Calculated properties

- RhAl [Pm-3m], randomly placed Cl atoms on Rh sites, 11.8 per 100 lattice sites, or 24% of the Rh sites: r2SCAN on PBEsol geometries (remark: the lattice partly rebuilt itself on relaxing; a cell changed shape, which a film might not allow; not fully relaxed) approx. Rh share of PDOS(EF) 85 %, approx. Al share of PDOS(EF) 10 %, approx. Cl share of PDOS(EF) 5 %
- bare anatase TiO2(101), band of the symmetric Mo-O stretch of O bonded to Mo and Ti (one mode per cell) at the reacting site after the step MoO2Cl* → MoO2* + Cl* (earlier: MoO2Cl2 dissociates at its bond to Cl), 1.2 nm² cell: r2SCAN+rVV10 (remark: such values missed their lab check in r2SCAN+rVV10; the product may have lower forms) harmonic frequency 845 cm^-1
- α-cristobalite SiO₂(101) surface with 4.9 OCH₃ groups per nm², Al atom (in C2H6Al; bonded to 2 C, and to 2 O of the surface) of reacted AlMe3 (split into C2H6Al (on O) and C2H6 (with CH3 from the slab, with no bond to the surface)), surface coverage 0.61 nm⁻²: r2SCAN ΔSCF on r2SCAN+rVV10 geometries (remark: not checked against measurements; other products may be lower) EB(Al 2p3/2) − EB(Al 2p3/2, Al bonded to 3 C in gaseous AlMe3) -1.53 eV, initial-state effect on the Al 2p3/2 CLBE shift, referenced to Al bonded to 3 C in AlMe3 vapor -0.72 eV, screening part of the Al 2p3/2 shift with respect to Al bonded to 3 C in gaseous trimethylaluminium -0.81 eV
- amorphous indium gallium zinc oxide with an atomic ratio of In:Ga:Zn = 1:4:1, O atom (bonded to 2 In, 1 Ga and 1 Zn; 3.31 Å from the defect) at an O vacancy (charge +2; the missing O was bonded to 2 Ga and 1 Zn; nearest metals Ga at 1.9 Å, Zn at 2.1 Å, Ga at 2.6 Å, Ga at 3.4 Å and Ga at 3.4 Å): LAK on r2SCAN geometries (remark: such values missed their lab check; a learned potential made the glass; includes a lasting rearrangement of the glass) ¹⁷O quadrupolar coupling constant C_Q 4.52 MHz